Calculated properties

ordered Cd0.75Zn0.25Se (P3m1), +3% shear deformation between [11-20] and [1-100] by HSE06@PBE => theoretical direct band gap 1.298 eV